ScPO$_4$ (space group Cmcm, orthorhombic) was studied in DFT-LDA (remark: doubtful: it includes the strain energy of another functional's geometry), where its enthalpy of formation equals -3.2 eV/atom.